First-principles data

## freestanding rutile-type TiO2 (P42/mnm) nanosheet with (110) faces and a thickness of 6 cation layers, 2×1, bare, 1 Ge for Ti per cell (38 Å²), dopants in the middle layers of the film
LDA on r²SCAN+rVV10 geometries results
remark: not checked against measurements
solution energy (taking up rutile GeO2 and giving off rutile TiO2): 0.351 eV per Ge
magnitude of the change on doping in the vacuum-level step: 0.02 eV